When a substitutional scandium impurity at the gallium site in monoclinic Ga₂O₃ (oct. Ga site, uncharged, defect conc. 1E20/cm³, direction-averaged) is calculated with HSE06 (partly with r²SCAN force constants) + T-matrix and Boltzmann transport (remark: the same calculation in r2SCAN missed its lab check), the lattice thermal conductivity at 300 K (with only the defect's mass change) is 16.1 W/(m K) and the lattice thermal conductivity at 300 K (with only the defect's force-constant change) is 15.8 W/(m K).
We ran rev-vdW-DF2 on H transfer to the surface, SiH₃OC(CH₃)(CHC(CH₃)(O))* → SiH₂OC(CH₃)(CHC(CH₃)(O))* + H*, on Co/Si-terminated CoSi₂(110) (remark: not checked against measurements; a lower, chelated state may have been missed) and found that its reaction energy (each species adsorbed separately) is -1.00 eV.